When Cr2MoCN2 in Amm2 (at 4 GPa) is calculated with DFT (r2SCAN), the density of states at the Fermi level is 0.555 states/eV per atom. We ran r2SCAN+rVV10 on TiMoS4 in P-6m2, #187 (pressurized to 2 GPa) and found that its density of states at the Fermi level is 0.206 states/eV per atom. When PbSiGe2 in P3m1 (on the lattice of SnSiGe2) is calculated with DFT-LDA, the density of states at the Fermi level is 0.228 states/eV per atom and the mean Fermi velocity is 4.054 10⁵ m/s. We ran DFT (r2SCAN) on MoReTe4 in P-6m2, #187 (pressurized to 3 GPa) (remark: doubtful: the k-mesh, or the interpolation on it, may be too coarse) and found that its density of states at the Fermi level is 0.317 states/eV per atom. When AgCuAl2 in P2/m, #10 is calculated with rev-vdW-DF2, the density of states at the Fermi level is 0.317 states/eV per atom and the mean Fermi velocity is 9.170 10⁵ m/s. When FeNbSe4 in Cm, #8 (biaxial ε∥ = +1%, (100) plane) is calculated with DFT (r2SCAN), the density of states at the Fermi level is 0.240 states/eV per atom. We ran revPBE on MgFeTe2 in P-4m2 (remark: not the ground state) and found that its density of states at the Fermi level is 1.227 states/eV per atom, its mean Fermi velocity is 0.515 10⁵ m/s, its spin polarisation near the Fermi level is -100 %, its shear modulus (Hill average) is 13.34 GPa, its Young's modulus (Hill average) is 35.83 GPa and its elastic constant C11 is 60.73 GPa. We ran WC on KAu5 in P6/mmm, #191 and found that its density of states at the Fermi level is 0.240 states/eV per atom. When fcc Ta is calculated with DFT (PBE), the density of states at the Fermi level is 1.184 states/eV per atom and the mean Fermi velocity is 5.755 10⁵ m/s. We ran DFT-LDA on TaZn2 in Fd-3m, #227 (with the lattice vectors of HfZn2) and found that its density of states at the Fermi level is 0.469 states/eV per atom. When ZrMoP in P-62m, #189 is calculated with optB88-vdW, the density of states at the Fermi level is 0.434 states/eV per atom. We ran WC on Rh in Fm-3m, #225 and found that its density of states at the Fermi level is 1.314 states/eV per atom and its mean Fermi velocity is 6.033 10⁵ m/s. We ran GFN1-xTB (tight binding) on ordered Si0.5Ge0.5 in P63/mmc, #194 and found that its density of states at the Fermi level is 0.495 states/eV per atom, its mean Fermi velocity is 6.139 10⁵ m/s and its energy relative to the Cm structure is 386.1 meV/atom. We ran LDA (VWN) on γ'-MoC (with the lattice vectors of MoN) (remark: doubtful) and found that its density of states at the Fermi level is 0.334 states/eV per atom. We ran DFT (r2SCAN) on PbRu2HfO6 in P4/mmm, #123 and found that its density of states at the Fermi level is 0.559 states/eV per atom. When CoRuSi2Ge2 in R-3m, #166 (with the lattice vectors of CoNiSi2Ge2) is calculated with DFT (PBE), the density of states at the Fermi level is 0.522 states/eV per atom. When WCrN2 in P3m1, #156 is calculated with DFT (PBEsol) (remark: doubtful), the density of states at the Fermi level is 0.506 states/eV per atom. We ran DFT (PBEsol) on Bi2RuFeO6 in R3, #146 (biaxial ε∥ = +1%, (0001) plane) and found that its density of states at the Fermi level is 0.559 states/eV per atom, its largest spin moment on one atom is 3.605 μB, its energy relative to the unstrained cell is 1.711 meV/atom and its mean in-plane stress, positive in tension is 2.441 GPa. We ran rev-vdW-DF2 on Ga2Ge2Se2S3 in P3m1 and found that its density of states at the Fermi level is 0.092 states/eV per atom. We ran r2SCAN+rVV10 on VS2 in P-3m1, #164 (biaxial ε∥ = +2.4%, (0001) plane) and found that its density of states at the Fermi level is 1.035 states/eV per atom, its mean Fermi velocity is 2.452 10⁵ m/s, its energy relative to the unstrained cell is 11.68 meV/atom and its mean in-plane stress, positive in tension is 4.368 GPa. We ran DFT (PBE) on CuO in Fm-3m (at 8 GPa) and found that its density of states at the Fermi level is 0.723 states/eV per atom and its mean Fermi velocity is 4.689 10⁵ m/s. When MoReS2Se2 in P3m1 is calculated with PBE+D3(BJ), the density of states at the Fermi level is 0.513 states/eV per atom. When Pd2HgAg in C2/m, #12 (biaxial ε∥ = -2%, (010) plane) is calculated with DFT (PBEsol), the density of states at the Fermi level is 0.462 states/eV per atom, the energy relative to the unstrained cell is 9.406 meV/atom and the mean in-plane stress, positive in tension is -4.436 GPa. When NbMoSe4 in P-6m2, #187 (pressurized to 6 GPa) is calculated with DFT-LDA, the density of states at the Fermi level is 0.449 states/eV per atom. When ReWS2Se2 in P-6m2, #187 is calculated with rev-vdW-DF2, the density of states at the Fermi level is 0.406 states/eV per atom. When CaZrC4 in P-1, #2 (biaxial ε∥ = +1.2%, (001) plane) is calculated with DFT (PBE), the density of states at the Fermi level is 0.261 states/eV per atom, the energy relative to the unstrained cell is 1.530 meV/atom and the mean in-plane stress, positive in tension is 1.443 GPa. We ran DFT (PBE) on PdAuSn8 in C222, #21 (pressurized to 8 GPa) (remark: doubtful) and found that its density of states at the Fermi level is 0.402 states/eV per atom. We ran DFT (r2SCAN) on rutile WO2 and found that its density of states at the Fermi level is 0.234 states/eV per atom. We ran MS2 on NiSi in Pmmn, #59 and found that its density of states at the Fermi level is 0.251 states/eV per atom and its mean Fermi velocity is 5.853 10⁵ m/s. We ran DFT (PBEsol) on Hf3NbC4 in Pm-3m, #221 (remark: doubtful) and found that its density of states at the Fermi level is 0.201 states/eV per atom. When TaGeSi in I4mm, #107 (uniaxial strain ε = -1% along [110]) is calculated with DFT (PBEsol), the density of states at the Fermi level is 0.275 states/eV per atom, the mean Fermi velocity is 7.832 10⁵ m/s, the energy relative to the unstrained cell is 1.826 meV/atom and the uniaxial stress, positive in tension is -3.921 GPa. We ran SCAN on Tl2TaNbS5O in Pmmm, #47 (pressurized to 1 GPa) (remark: doubtful) and found that its density of states at the Fermi level is 0.174 states/eV per atom.